DFT results

Calculations on the etch step (*O)3SiCl + Cl2(g) → (*O)2SiCl2 + *OCl (Cl2 breaking the Si-O back bond) on hydroxylated (101) face of α-cristobalite (SiO₂) bearing 4.9 Q³ silanols per nm² (supercell cross-section 1.63 nm²) with rev-vdW-DF2//r²SCAN+rVV10 (remark: not checked against measurements) yield an energy of adsorption before reaction (negative = favourable) of -0.36 eV, an energy change on forming the product from the separated reactants of 1.97 eV and a relative energy of the product at the best site found (separated reactants as zero) of 1.90 eV.